Calculated properties

| formula | space group | case | method | remark | result |
|---|---|---|---|---|---|
| In2O3 with an amorphous structure | - | O atom (bonded to 4 In; 3.26 Å from the defect) at interstitial H (charge +1; as a hydroxyl; nearest metals In at 2.5 Å, In at 2.5 Å, In at 2.6 Å, In at 2.7 Å and In at 2.8 Å) | DFT (r2SCAN) | such values missed their lab check; a learned potential made the glass | quadrupole coupling C_Q of ¹⁷O 2.04 MHz; field-gradient asymmetry η 0.37 |
| gaseous GeHF | - | name: fluorogermylene | ωB97M-V//ωB97X-D3(BJ) | - | vertical ionization energy 9.94 eV |
| the gas-phase dissociation RhF2(NH2) → RhF(NH2) + F | - | - | CCSD(T)//ωB97X-D3(BJ) | not checked against measurements; a ground state's spin is unsure | bond dissociation energy at 0 K 3.52 eV |
| an adatom of H on free-standing monolayer 2H-WSe2 | - | - | hybrid DFT (HSE06) | the same atoms are lower as another defect; not checked against measurements | formation energy when neutral (from H2 gas) 2.03 eV |
| clean tungsten (110) surface | - | reaction [C5H4N]* + Hf(NMe2)4 → NMe2* + [C5H4N]Hf(NMe2)3* (Hf(NMe2)4 = tetrakis(dimethylamido)hafnium) at a full inhibitor layer of pyridine (bound by pyridine → C5H4N* + ½ H2; 4.7 per nm²), in-plane cell area 1.48 nm², pressure of the gas 10 Pa | transition-state theory on optB88-vdW//r2SCAN+rVV10 | not checked against measurements; from a constrained structure, not a true saddle; with estimated vibrations | log10 of the rate constant of the reaction from the adsorbed state in s⁻¹ (250 °C) -37.1 |
| the gas-phase abstraction Ti(N(CH3)2)4 + OH → Ti(CH3NCH2)(N(CH3)2)3 + H2O | - | - | collision theory for hard spheres 5 Å across | not checked against measurements; no saddle was found, and the real rate may be far lower | log10 of an upper bound on the rate constant in cm³ molecule⁻¹ s⁻¹ (100 °C, high-pressure limit) -9.3; log10 of an upper bound on the rate constant in cm³ molecule⁻¹ s⁻¹ (200 °C, high-pressure limit) -9.2; log10 of an upper bound on the rate constant in cm³ molecule⁻¹ s⁻¹ (300 °C, high-pressure limit) -9.2; log10 of an upper bound on the rate constant in cm³ molecule⁻¹ s⁻¹ (400 °C, high-pressure limit) -9.1 |
| amorphous HfO2 with 6.7×10¹⁴ OH/cm² | - | reaction [C5H13O2Si]* + Hf(MeCp)2Me(OMe) → Me* + [C5H13O2Si]Hf(MeCp)2(OMe)* (Hf(MeCp)2Me(OMe) = methoxo(methyl)bis(methylcyclopentadienyl)hafnium) at a full inhibitor layer of trimethoxy(propyl)silane (bound by Si(nPr)(OMe)3 + H* → SiC5H13O2* + CH4O; 2.5 per nm²), slab cell with a surface area of 1.19 nm² | r2SCAN+rVV10 | not checked against measurements; from a constrained structure, not a true saddle; one patch of a glass that a learned potential made | transition-state energy (relative to the separated reactants) 2.42 eV; activation barrier (from the adsorbed state) 3.25 eV |
| amorphous 1:3:2 indium-gallium-zinc oxide | - | O atom (bonded to 1 In, 1 Ga and 1 Zn; 2.26 Å from the defect) at an O vacancy (charge +2; the missing O was bonded to 1 In and 3 Ga; nearest metals Ga at 2.2 Å, In at 2.3 Å, Ga at 2.5 Å, Ga at 2.6 Å and Ga at 3.0 Å) | LAK on r2SCAN geometries | such values missed their lab check; a learned potential made the glass | quadrupole coupling C_Q of ¹⁷O 4.46 MHz |
| transfer of one chlorine atom from SiCl2* to the surface, leaving SiCl*, on O-modified CoSi(100) (Co/Si-terminated, 10.2 preadsorbed O/nm²) | - | lateral cell area: 1.17 nm² | harmonic transition-state theory on rev-vdW-DF2 | this method missed its lab check on clean surfaces' barriers; the surface itself rearranges; the layer rearranges into a lower form than its reference; an adsorbed state may be short-lived; the layer has a lower arrangement that the search missed; the saddle has no imaginary mode on a rigid slab; may include a further rebuilding of the surface; may be too fast, as any rise to the separated fragments isn't counted | log10 of the backward rate constant in s⁻¹ (300 °C, per site at unit coverages) 6.3 |
| cyclo[CH2CH2CH2CH2CH2CH2] adsorbed on Si-terminated hexagonal MoSi2(10-11) | - | - | r2SCAN+rVV10//rev-vdW-DF2 | the same calculation in rev-vdW-DF2 missed its lab check | adsorption energy (negative if bound) -0.47 eV; formation energy (against CH4(g) and H2(g)) 3.87 eV |
| amorphous MgSiO3 | - | reaction Si-O + NH3 → Si-NH2 + H-O of one molecule with one Si-O bond, at one 1.65 Å bond picked for a low transition state, with the attacked Si bonded to 4 O, and the leaving O to 1 Si and 2 Mg at angles of 93° and 113° to the bond | PBE0-D3(BJ) on r2SCAN+rVV10 geometries | not checked against measurements; a learned potential made the glass; other bonds change too; the search is unsure in glasses with a metal | energy of the molecule beside the bond before it reacts (relative to the free gas and the empty glass) -1.05 eV |
| Heusler ScPd2Sn | Fm-3m | r2SCAN structure | DFT (r2SCAN) | - | mean Fermi velocity 5.84 ×10⁵ m/s |
| aqueous equilibrium [GeCl2(OH)2(H2O)] + Cl⁻ + H⁺ ⇌ [GeCl3(OH)] + 2 H2O | - | - | ωB97M-V/C-PCM//B3LYP-D4 with no outer waters and a literature proton hydration energy | not checked against measurements, and ωB97M-V/SMD's mean absolute error on binding constants is 8.1 log units | log10 of the equilibrium constant at 25 °C -0.5 |
| wurtzite GaN with 4.17% Li and 8.33% Si on the cation sublattice | - | fully relaxed, single Ga42Si4Li2N48 SQS, single domain | DFT-PBEsol | the same calculation in r2SCAN+rVV10 missed its lab check | piezoelectric constant d33 2.8 pm/V; piezoelectric constant d31 -1.5 pm/V; piezoelectric constant d15 -3.2 pm/V; piezoelectric constant d33,f of a clamped film (along c) 2.07 pm/V |
| gaseous SiHF2 | - | name: difluorosilyl radical | B2GP-PLYP-D3(BJ)//ωB97X-D3(BJ) | - | adiabatic ionization energy 8.36 eV; adiabatic electron affinity 1.60 eV |
| Sr–Bi pair (neutral atoms, isolated) | - | lowest electronic state found, unrestricted calculation | scalar-relativistic MP2 | unlike r2SCAN's | net number of unpaired spins (0.45 Å apart) 7 |